formula, system, method, remark, result
N diffusion along the coincidence interface of Ru(0001) with Ti(0001), "16:13 surface unit cells, twist angle 13.9°, in-plane strain in Ti of 2.2% and 2.2%", RPBE, the same calculation in r2SCAN missed its lab check; an idealized interface, energy difference between substitutional N and the most stable state of N there 2.21 eV
"N transport along the coincidence interface of Mo(110) with TiN(111), Ti-terminated", "near-coincidence 14:13 cell, rotated through 0.8°, TiN layer under 0.2% and -2.7% in-plane strain", RPBE, the same calculation in r2SCAN missed its lab check; an idealized interface, energy difference between substitutional N and the most stable state of N there 2.44 eV; energy difference between interstitial N and the most stable state of N there 0.00 eV
nitrogen grain boundary diffusion in fcc rhodium at the Σ9 (221)[1-10] symmetric tilt GB, -, r²SCAN, this method missed its lab check, energy difference between substitutional N and the most stable state of N there 1.10 eV; energy difference between interstitial N and the most stable state of N there 0.00 eV
N diffusion in bulk fcc Ir, -, GGA-PBEsol, the same calculation in r2SCAN missed its lab check, energy difference between substitutional N and the most stable state of N there 0.96 eV; energy difference between interstitial N and the most stable state of N there 0.00 eV